optB88-vdW//rev-vdW-DF2 predicts that SiH$_3$ adsorbed on Rh(211) precovered with hexafluoroacetylacetonate at 1.7 per nm² (1.78 nm² cell, hfac: hexafluoroacetylacetonate) (remark: the same calculation in rev-vdW-DF2 missed its lab check on clean surfaces; an adsorbed state may be short-lived; a bond is so stretched that an adsorbate may be little more than its pieces; the layer has a lower arrangement that the search missed; the search may have missed a lower arrangement of the layer; the clean surface's cell may differ in width) has a change in E$_{ads}$ with respect to the pristine surface (positive = less strongly bound) of 0.03 eV. optB88-vdW//rev-vdW-DF2 predicts that MoCp2Cl2 adsorbed on Mo(110) precovered with 24.0 B per nm² (1.75 nm² surface supercell) (remark: the same calculation in rev-vdW-DF2 missed its lab check on clean surfaces; an adsorbed state may be short-lived; it may split as it lands; the search may have missed a lower arrangement of the layer; the clean surface was searched harder than the layer; it binds differently on the clean surface) has a change in E$_{ads}$ with respect to the pristine surface (positive = less strongly bound) of 0.96 eV. optB88-vdW//rev-vdW-DF2 predicts that TiI4 adsorbed on Si-terminated C54-TiSi2(111) precovered with 17.6 H per nm² (1.36 nm² cell) (remark: the same calculation in rev-vdW-DF2 missed its lab check on clean surfaces; the surface itself rearranges; it may split as it lands; an adsorbed state may be short-lived; the layer has a lower arrangement that the search missed; the search may have missed a lower arrangement of the layer; may include a further rebuilding of the surface; it binds differently on the clean surface) has a change in E$_{ads}$ with respect to the pristine surface (positive = less strongly bound) of 0.67 eV. rev-vdW-DF2 predicts that adsorbed Al(CH$_3$)$_2$Cl on the Al-terminated RuAl(100) slab with a preadsorbed acac coverage of 2.5 nm⁻² (1.61 nm² cell, acac: acetylacetonate) (remark: this method missed its lab check on clean surfaces; the clean surface's cell may differ in width; it binds differently on the clean surface) has a change in E$_{ads}$ with respect to the pristine surface (positive = less strongly bound) of -0.06 eV. rev-vdW-DF2 predicts that CH2OH adsorbed on Ru(10-15) precovered with 1.8 (EtCp) per nm² (1.69 nm² cell) (remark: this method missed its lab check on clean surfaces; the clean surface's cell may differ in width) has a change in E$_{ads}$ with respect to the pristine surface (positive = less strongly bound) of 0.30 eV. r2SCAN+rVV10//rev-vdW-DF2 predicts that NH$_2$ adsorbed on a (211) iridium surface already carrying 1.6 acetylacetonate groups per square nanometer (1.82 nm² cell, acac: acetylacetonate) (remark: the same calculation in rev-vdW-DF2 missed its lab check on clean surfaces; the layer has a lower arrangement that the search missed; the search may have missed a lower arrangement of the layer; the clean surface's cell may differ in width) has a change in E$_{ads}$ with respect to the pristine surface (positive = less strongly bound) of 0.16 eV. optB88-vdW//rev-vdW-DF2 gives MoF$_5$ on the Si-terminated (110) surface of Mo$_3$Si precovered with 14.8 H/nm² (1.35 nm² surface supercell) (remark: the same calculation in rev-vdW-DF2 missed its lab check on clean surfaces; the layer rearranges into a higher form than its reference, and a lower one may exist; it may split as it lands; an adsorbed state may be short-lived) a change in E$_{ads}$ with respect to the pristine surface (positive = less strongly bound) of 0.31 eV. optB88-vdW//rev-vdW-DF2 gives SiH$_3$/CoSi(100) (Co/Si termination, acac precoverage 2.6 × 10¹⁴ cm⁻²) (1.56 nm² cell, acac: acetylacetonate) (remark: the same calculation in rev-vdW-DF2 missed its lab check on clean surfaces; the clean surface's cell may differ in width) a change in E$_{ads}$ with respect to the pristine surface (positive = less strongly bound) of 0.78 eV.